{"compound": "Cu3BiSe4", "space_group": "I-42m", "system": "Sn substituting for Bi, 1 in 4", "method": "DFT-HSE06", "substitution energy [eV]": -1.0}
{"compound": "LiGaSi2O6 clinopyroxene", "space_group": "C2/c", "system": "antimony atom occupying a silicon lattice site, sublattice concentration 1/8", "method": "PBEsol+D3(BJ)", "remark": "doubtful: it includes the strain energy of another functional's geometry", "substitution energy [eV]": 7.0}
{"compound": "Hf2SnS3Se3", "space_group": "P3m1", "system": "neutral S vacancy (site 2 of 3), 63-atom cell, from the pure elements", "method": "HSE06+D3(BJ)", "remark": "doubtful: it includes the strain energy of another functional's geometry", "formation energy [eV]": 2.4}
{"compound": "monoclinic Hf2Ti2N3", "space_group": "C2/m", "method": "DFT-PBEsol", "remark": "without LO-TO splitting", "highest zone-center phonon frequency [cm-1]": 614}
{"compound": "trigonal HfP2O6Cl2", "space_group": "P-3m1", "method": "SCAN+rVV10", "hole mass (harmonic mean over directions) [m_e]": 4.756}
{"compound": "HfWMo2Si8", "space_group": "Cmmm", "system": "neutral C interstitial, 24-atom cell, from the pure elements", "method": "BLYP", "remark": "doubtful: it includes the strain energy of another functional's geometry", "formation energy [eV]": 3.0}
{"compound": "orthorhombic MoIr2", "space_group": "Pnma", "system": "(100) facet, 9.5 Å thick film", "method": "r2SCAN+SOC", "density of states within about 0.2 eV of the Fermi level [states/eV per atom]": 0.853}
{"compound": "FrHPo", "space_group": "Amm2", "method": "PBE0", "remark": "doubtful: the k-mesh, or the interpolation on it, may be too coarse", "calculated widest gap near the Fermi level [eV]": 0.842, "calculated gap between filled and empty levels [eV]": 0.842}